DFT results

Compound; Case; Functional; Y–O nearest-neighbour bond length for charge +1 [Å]; Displacement of Y from the lattice site in charge state +1 [Å]; Y–O nearest-neighbour bond length for charge 0 [Å]; Displacement of Y from the lattice site in charge state 0 [Å]
rhombohedral perovskite LAO; Y-on-Al substitution; r²SCAN; 2.10; 0.04; 2.11; 0.00